At the HSE06 level, a (110)-oriented HfZrAuAg surface (P4mm) (7.3 Å slab) shows a DOS near E$_F$ (about ±0.2 eV) of 0.592 states/eV per atom. According to GGA-PBEsol, a (110)-oriented Ba$_3$LaAg$_4$ surface (P4/mmm) (8.3 Å slab) has a DOS near E$_F$ (about ±0.2 eV) of 0.997 states/eV per atom. According to HSE06, a (001) film of MnGaSn (~12 Å thick) has a DOS near E$_F$ (about ±0.2 eV) of 0.340 states/eV per atom, a spin polarisation of the electronic states near the Fermi level of -28.03 % and a largest single-site spin moment (m$_{max}$) of 3.802 Bohr magnetons. At the GGA-PBEsol level, a (110)-oriented MgSc$_5$Ni$_4$ surface (P4/mmm) (6.7 Å slab) (remark: doubtful) shows a DOS near E$_F$ (about ±0.2 eV) of 0.737 states/eV per atom. According to GGA-PBEsol, Co2Pt4Ni3 (C2/m) has a DOS near E$_F$ (about ±0.2 eV) of 1.142 states/eV per atom, a spin polarisation of the electronic states near the Fermi level of -54.24 %, a Hill shear modulus of 88.26 GPa, an E$_{VRH}$ of 236.8 GPa, a largest single-site spin moment (m$_{max}$) of 1.952 Bohr magnetons and a Voigt-Reuss-Hill Poisson ratio ν$_{VRH}$ of 0.342. At the LDA level, a sheet of MoVSe$_4$ (Pm) (1-layer) shows a DOS near E$_F$ (about ±0.2 eV) of 0.663 states/eV per atom. According to r²SCAN, a (110) film of MnAl$_4$ (approximately 9 Å thick, {210} in cubic notation) has a DOS near E$_F$ (about ±0.2 eV) of 0.513 states/eV per atom, a spin polarisation of the electronic states near the Fermi level of 8.80 % and a largest single-site spin moment (m$_{max}$) of 2.907 Bohr magnetons. According to LDA, Mg$_2$PdBi (P4/mmm) has a DOS near E$_F$ (about ±0.2 eV) of 0.395 states/eV per atom. According to SOGGA, Li$_2$NbF$_6$ (P-31m) has a DOS near E$_F$ (about ±0.2 eV) of 1.473 states/eV per atom. At the SG4 level, a (101)-oriented Ta$_8$Mo surface (I4/mmm) (12.3 Å slab) (remark: doubtful) shows a DOS near E$_F$ (about ±0.2 eV) of 1.063 states/eV per atom. At the rVV10 level, the (100) surface of YbGa2Al2 (I4/mmm) (8.3 Å film) shows a DOS near E$_F$ (about ±0.2 eV) of 0.396 states/eV per atom. At the optB88-vdW level, Zr$_2$In (P6$_3$/mmc) shows a DOS near E$_F$ (about ±0.2 eV) of 1.114 states/eV per atom.